non-crystalline In-Ga oxide of metal composition In:Ga = 1:2, H atom (neighbours Ga at 1.56 Å (which has 4 O); nearest O at 2.56 and 2.59 Å) at an O vacancy holding one H (charge -1; as H on metal; the missing O was bonded to 1 In and 2 Ga; nearest metals Ga at 1.6 Å, In at 1.7 Å, Ga at 2.1 Å, Ga at 3.2 Å and Ga at 3.8 Å); r²SCAN (remark: such values missed their lab check, which had only other elements; a learned potential made the glass; metals trap two of the electrons, and in HSE06 such forms are almost never as stable as charge +1); ²H quadrupole coupling constant C_Q: 0.076 MHz; EFG asymmetry parameter η: 0.03